DFT results

Calculations on the gas-phase dissociative electron attachment e⁻ + GaH2(OSiMe3) → GaH(OSiMe3)⁻ + H with ωB97M-V//ωB97X-D3(BJ) (remark: not checked against measurements) yield an E_th (thermochemical, 0 K) of 1.59 eV.
Calculations on the gas-phase dissociative electron attachment e⁻ + CNMe → NMe + C⁻ (parent molecule: methyl isocyanide) with CCSD(T)//ωB97X-D3(BJ) (remark: not checked against measurements) yield an E_th (thermochemical, 0 K) of 7.46 eV.
Calculations on the gas-phase dissociative ionization e⁻ + ZnMe(NiPr2) → ZnMe⁺ + NiPr2 + 2 e⁻ with r2SCAN-D4//ωB97X-D3(BJ) (remark: not checked against measurements) yield an E_th (thermochemical, 0 K) of 10.36 eV.
Calculations on the gas-phase ion-pair formation e⁻ + AsH(OH) → AsH⁺ + OH⁻ + e⁻ with CCSD(T)//ωB97X-D3(BJ) (remark: not checked against measurements) yield an E_th (thermochemical, 0 K) of 11.00 eV.
With CCSD(T)//ωB97X-D3(BJ), we obtain for the reaction AlHF2(g) + e⁻ → AlHF⁺(g) + F⁻(g) + e⁻ (remark: not checked against measurements) an E_th (thermochemical, 0 K) of 11.19 eV.
With ωB97M-V//ωB97X-D3(BJ), we obtain for the gas-phase dissociative electron attachment e⁻ + AlMe2(dmp) → AlMe(dmp) + CH3⁻ (dmp: 3-dimethylaminopropyl) (remark: not checked against measurements) an E_th (thermochemical, 0 K) of 3.75 eV.
Calculations on the gas-phase dissociative electron attachment e⁻ + Si(NMe2)3(OH) → Si(NMe2)3⁻ + OH with PBE0-D3(BJ)//ωB97X-D3(BJ) (remark: not checked against measurements) yield an E_th (thermochemical, 0 K) of 4.58 eV.
With r2SCAN-D4//ωB97X-D3(BJ), we obtain for the gas-phase ion-pair formation e⁻ + GeHF → GeH⁺ + F⁻ + e⁻ (remark: not checked against measurements) an E_th (thermochemical, 0 K) of 9.98 eV.